{"compound": "amorphous SiO₂ surface with 1.4 free OH/nm²", "system": "etch step (*O)Si(OH)3 + H2O(g) + H2O(g) → *OH + H2O(g) + Si(OH)4(g) (H2O breaking the last Si-O back bond, with a second H2O as the proton's relay; once the site has reacted with 2 H2O), reacting Si initially has O nearest neighbors at 1.62, 1.62, 1.63 and 1.64 Å and loses its bond to the one at 1.64 Å, 1.45 nm² cell", "method": "HSE06-D3(BJ)//r2SCAN+rVV10 with a ωB97M-V cluster correction", "remark": "r2SCAN+rVV10 missed its lab check on barriers; a higher saddle may lie on the way; one patch of a glass that a learned potential made; one site of one small amorphous model; the surface is metastable, as it has a lower form", "ΔE‡ relative to the adsorbed reactants [eV]": 1.24, "transition-state energy relative to the separated reactants [eV]": 0.08, "E_a,rev (from adsorbed products) [eV]": 0.82, "effective activation energy E_a,eff (largest rise from any state to any subsequent state, desorption included) [eV]": 2.09}